{"formula": "Ti2TaNb8", "sg": "C2/m", "xc": "r²SCAN", "width of the energy range where the principal components of Re ε differ in sign [eV]": 0.00, "average interband ε₂ between 800 and 2500 nm": 51}
{"formula": "Zr4AgZn5", "sg": "P4/mmm", "xc": "r²SCAN", "remark": "metallic, and in good metals electrons carry most of the heat", "B/G": 2.68, "longitudinal sound velocity vL [km/s]": 4.73, "shear-wave speed cs [km/s]": 2.36, "Debye-averaged speed of sound [km/s]": 2.65, "Debye temperature (ΘD) [K]": 302, "lower limit of lattice thermal conductivity [W/mK]": 0.77}
{"formula": "CsMo3Br3Cl4", "sg": "P-31c", "xc": "r²SCAN+U+rVV10", "average Bader charge of Cs [e]": 0.87, "average Bader charge of Mo [e]": 1.09, "average Bader charge of Br [e]": -0.62, "average Bader charge of Cl [e]": -0.57}
{"formula": "Rb2NbI5Br", "sg": "I4mm", "xc": "r²SCAN+rVV10", "shortest Nb–Br bond length [Å]": 2.51, "shortest Nb–I bond length [Å]": 2.74, "shortest Rb–I bond length [Å]": 3.90}
{"formula": "LiY2FeO6", "sg": "R-3", "xc": "r²SCAN+U", "shortest Fe–O bond length [Å]": 1.84, "shortest Li–O bond length [Å]": 2.00, "shortest Y–O bond length [Å]": 2.24}
{"formula": "Ca4As2Te", "sg": "Fd-3m", "xc": "r²SCAN+rVV10", "zz component of the Ca electric-field-gradient tensor in its principal axis system [×10²¹ V/m²]": -0.95, "EFG asymmetry parameter η at the Ca site": 0.00, "magnitude of CQ(Ca) [MHz]": 0.933, "highest NQR transition frequency for Ca [MHz]": 0.200, "zz component of the As electric-field-gradient tensor in its principal axis system [×10²¹ V/m²]": -3.78, "EFG asymmetry parameter η at the As site": 0.00}
{"formula": "Ba2Sc2O5", "sg": "Pbam", "xc": "r²SCAN", "c-axis hole effective mass [m_0]": 2.7, "hole effective mass along a [m_0]": 6.0, "hole effective mass along b [m_0]": 26}
{"formula": "Na2Cu3Ge4O12", "sg": "P-1", "xc": "HSE06", "computed smallest direct gap [eV]": 3.92}
{"formula": "Na3Ho2ErS6", "sg": "C2/m", "xc": "r²SCAN", "hole effective mass along a [m_0]": 0.72, "hole effective mass along b [m_0]": 0.72, "out-of-plane hole effective mass (⊥ ab) [m_0]": 3.2}
{"formula": "MoTe3SeBr", "sg": "P-1", "xc": "r²SCAN+rVV10", "energy above hull (E_hull) [meV per atom]": 30, "energy of cohesion [eV atom⁻¹]": 3.31, "density [g/cm³]": 6.02, "heat of formation with spin-orbit effects included [eV atom⁻¹]": -0.351}
{"formula": "NaLiCo2Cl6", "sg": "C2/c", "xc": "r²SCAN+U+rVV10", "mean atoms-in-molecules (AIM) basin volume for Na [Å3]": 8.7, "mean atoms-in-molecules (AIM) basin volume for Li [Å3]": 3.8, "mean atoms-in-molecules (AIM) basin volume for Co [Å3]": 13.0, "mean atoms-in-molecules (AIM) basin volume for Cl [Å3]": 31.1}
{"formula": "La3Ni2Rh2Ge4", "sg": "Immm", "xc": "r²SCAN", "V/N [Å3/atom]": 19.9}
{"formula": "BaPdAg2In4", "sg": "R-3m", "xc": "r²SCAN", "average Bader charge of Ba [e]": 1.25, "average Bader charge of Pd [e]": -0.68, "average Bader charge of Ag [e]": -0.48, "average Bader charge of In [e]": 0.10}
{"formula": "LaCuSeS", "sg": "P2_1/c", "xc": "r²SCAN", "B/G": 1.96, "longitudinal sound velocity vL [km/s]": 4.37, "shear-wave speed cs [km/s]": 2.41, "Debye-averaged speed of sound [km/s]": 2.68, "Debye temperature (ΘD) [K]": 286, "lower limit of lattice thermal conductivity [W/mK]": 0.66}
{"formula": "Sc4Ni2GaGe4", "sg": "C2/m", "xc": "r²SCAN", "ε1 at 633 nm": 4.2, "imaginary permittivity ε″ at 633 nm": 22}
{"formula": "Ni5O8", "sg": "C2/m", "xc": "r²SCAN+U shifted to the HSE06 gap", "computed absorption onset relative to the band gap [eV]": 0.21, "direct absorption edge (α = 10 μm⁻¹) [eV]": 2.44, "absorption coefficient at 589 nm from direct transitions [per μm]": 0.00, "η_max of an ideal 0.5 μm thick solar cell (direct transitions only) [%]": 14.0}
{"formula": "Y4CN", "sg": "Imma", "xc": "r²SCAN", "zz component of the C electric-field-gradient tensor in its principal axis system [×10²¹ V/m²]": -0.53, "EFG asymmetry parameter η at the C site": 0.09, "zz component of the N electric-field-gradient tensor in its principal axis system [×10²¹ V/m²]": -0.66, "EFG asymmetry parameter η at the N site": 0.13, "magnitude of CQ(N) [MHz]": 0.324, "highest NQR transition frequency for N [MHz]": 0.254}
{"formula": "La2ScMg", "sg": "P4/mmm", "xc": "r²SCAN", "electron occupation of the 5d subshell per lanthanum atom": 2.7, "EF-referenced center of mass of the occupied La 5d partial DOS [eV]": -1.09, "electron occupation of the 4f subshell per lanthanum atom": 0.1, "EF-referenced center of mass of the occupied La 4f partial DOS [eV]": -0.58, "electron occupation of the 3d subshell per scandium atom": 1.6, "EF-referenced center of mass of the occupied Sc 3d partial DOS [eV]": -0.80}
{"formula": "Hf2Zr3Ni2", "sg": "C2/m", "xc": "r²SCAN", "product of resistivity and electron mean free path along the least favourable axis [×10⁻¹⁶ Ω m²]": 21.2}
{"formula": "SrPdAuSn2", "sg": "P4/nmm", "xc": "r²SCAN", "magnitude of CQ(Pd) [MHz]": 11.7, "highest NQR transition frequency for Pd [MHz]": 3.51}
{"formula": "Rb2NaCdCl5", "sg": "Cmc2_1", "xc": "r²SCAN+rVV10", "hole effective mass along a [m_0]": 2.7}
{"formula": "Cs4RbNaBi2", "sg": "P-6m2", "xc": "r²SCAN+rVV10", "V/N [Å3/atom]": 50.5}
{"formula": "BaAg2SnTe3Se", "sg": "P1", "xc": "r²SCAN+rVV10", "shear modulus G [GPa]": 12.3, "E [GPa]": 32.3, "Poisson's coefficient ν": 0.32, "density [g/cm³]": 6.04, "modulus of hydrostatic compression [GPa]": 28.9, "universal anisotropy": 1.1}
{"formula": "CsAmSe2", "sg": "R-3m", "xc": "r²SCAN+rVV10", "reflectance trough wavelength [nm]": 420, "reflectance at the local minimum of the reflection spectrum [%]": 15}
{"formula": "Cs3LaPu2S6", "sg": "C2/m", "xc": "HSE06", "computed smallest direct gap [eV]": 2.45}
{"formula": "LaPd2Sn", "sg": "Pnma", "xc": "r²SCAN", "shortest Pd–Sn bond length [Å]": 2.67, "shortest La–Pd bond length [Å]": 3.11}
{"formula": "Sc2PdCuAl4", "sg": "Amm2", "xc": "r²SCAN", "average Bader charge of Sc [e]": 1.51, "average Bader charge of Pd [e]": -3.44, "average Bader charge of Cu [e]": -2.55, "average Bader charge of Al [e]": 0.74}
{"formula": "YVGe3", "sg": "P6_3/mmc", "xc": "r²SCAN", "ε2 at 3 eV excluding the intraband (Drude) term": 26, "ε2 at 5 eV excluding the intraband (Drude) term": 11}
{"formula": "Th2S5", "sg": "Pbcn", "xc": "r²SCAN", "V/N [Å3/atom]": 21.5}
{"formula": "Sr4MnSn3O12", "sg": "Im-3m", "xc": "HSE06", "computed band gap with SOC [eV]": 3.23}
{"formula": "FeRuPtGa", "sg": "F-43m", "xc": "r²SCAN", "reflectivity for light of wavelength 450 nm [%]": 58, "reflectivity for light of wavelength 550 nm [%]": 52, "reflectivity for light of wavelength 633 nm [%]": 53, "reflectivity for light of wavelength 650 nm [%]": 53}
{"formula": "Tl2PbTcBr8", "sg": "P2/m", "xc": "r²SCAN+rVV10", "electron occupation of the 4d subshell per technetium atom": 5.3, "band center ε_4d − E_VBM of occupied Tc states [eV]": -3.12, "electron occupation of the 4p subshell per bromine atom": 5.3, "band center ε_4p − E_VBM of occupied Br states [eV]": -2.10}